First-principles data

Compound; Symmetry; System; Method; Remark; Result
ordered Sn₀.₅Ge₀.₂₅Si₀.₂₅; P3̄m1; (101̄0) surface, slab thickness 7.3 Å, H-passivated; HSE06; doubtful; computed VBM–CBM gap 0.30 eV
chromium cobalt arsenide CrCo₅As; P4/mmm; -; MS0; doubtful; "near-Fermi-level density of states (DOS, window half-width ≈ 0.4 eV) 0.637 states/eV per atom; spin polarization P close to the Fermi level -10.31 %; largest atomic spin magnetic moment 2.426 μB"
strontium iridium boride SrIr₂B₂; Fddd; Ga(B), site fraction 1/12; rev-vdW-DF2; doubtful: it includes the strain energy of another functional's geometry; ΔE_sub 0.89 eV
intermetallic MgMn₂Rh₃; P4/mmm; -; SOGGA; -; "near-Fermi-level density of states (DOS, window half-width ≈ 0.4 eV) 0.820 states/eV per atom; spin polarization P close to the Fermi level 65.33 %; largest atomic spin magnetic moment 3.334 μB"